First-principles data

At the PBEsol0 level, a Ga substitutional on Si in GeN<sub>2</sub>OSi (P2<sub>1</sub>) (on 1 of 6 sublattice sites) shows a calculated maximum gap around the Fermi energy of 4.519 eV, a calculated gap between the highest occupied and lowest unoccupied levels of 0.918 eV, a total spin moment per cell of 1 Bohr magnetons and a maximum atom-resolved spin moment of 0.342 Bohr magnetons. According to HSE06@PBE, ordered Hf<sub>0.25</sub>Zr<sub>0.75</sub>O<sub>2</sub> (Pmm2) has a calculated maximum gap around the Fermi energy of 6.151 eV and a calculated gap between the highest occupied and lowest unoccupied levels of 6.151 eV. According to vdW-DF-cx, an O substitutional on N (site 2 of 3) in ordered Sc<sub>0.8</sub>In<sub>0.2</sub>N (R-3m) (x_O = 6.67%) has a calculated maximum gap around the Fermi energy of 0.609 eV and a calculated gap between the highest occupied and lowest unoccupied levels of 0.000 eV. At the DFT-LDA level, P substituting for Si in SiC (R-3m) (1 in 14) shows a calculated maximum gap around the Fermi energy of 0.209 eV and a calculated gap between the highest occupied and lowest unoccupied levels of 0.000 eV. Measurements on undoped SiC (phase not stated) find a band gap of 3.0 eV (indirect). According to GGA-PBEsol, a neutral native O interstitial in ordered Mg<sub>0.5</sub>Zn<sub>0.5</sub>O (P3m1) (supercell of 36 atoms) has a calculated maximum gap around the Fermi energy of 1.827 eV and a calculated gap between the highest occupied and lowest unoccupied levels of 1.827 eV. Experimentally, Mg0.5Zn0.5O (alloy) has a band gap of 4.5 eV (film, metastable solid solution). According to GGA-PBEsol, a Zn substitutional on Al (site 2 of 2) in ordered In<sub>0.25</sub>Ga<sub>0.25</sub>Al<sub>0.5</sub>Sb (P1) (on 1 of 8 sublattice sites) has a calculated maximum gap around the Fermi energy of 0.205 eV and a calculated gap between the highest occupied and lowest unoccupied levels of 0.000 eV. At the HSEsol level, a two-dimensional crystal of S<sub>2</sub>W shows a calculated maximum gap around the Fermi energy of 2.401 eV and a calculated gap between the highest occupied and lowest unoccupied levels of 2.401 eV. According to GGA-PBE, a N substitutional on O (site 1 of 3) in GeO<sub>6</sub>Si<sub>2</sub> (C2) (x_N = 16.7%) has a calculated maximum gap around the Fermi energy of 2.887 eV and a calculated gap between the highest occupied and lowest unoccupied levels of 0.759 eV. At the HSE level, AgBr<sub>2</sub>Na (R-3m) shows a calculated maximum gap around the Fermi energy of 3.595 eV and a calculated gap between the highest occupied and lowest unoccupied levels of 3.595 eV. According to GGA-PBEsol, a neutral Ga-on-Al antisite in Ga2AlAs3 (P21) (24-atom cell) has a calculated maximum gap around the Fermi energy of 0.692 eV and a calculated gap between the highest occupied and lowest unoccupied levels of 0.692 eV. At the HSE level, a neutral Ge-on-Si antisite (site 2 of 5) in ordered Ge<sub>0.375</sub>Si<sub>0.625</sub> (Cm) (supercell of 32 atoms) shows a calculated maximum gap around the Fermi energy of 1.127 eV and a calculated gap between the highest occupied and lowest unoccupied levels of 1.127 eV. At the GGA-PBE level, alpha-GeTe (R3m) (remark: doubtful) shows a calculated maximum gap around the Fermi energy of 0.759 eV and a calculated gap between the highest occupied and lowest unoccupied levels of 0.759 eV. Experiment gives it an optical gap of 0.8 eV (crystalline, approximate absorption edge, probably Burstein-shifted above the true gap).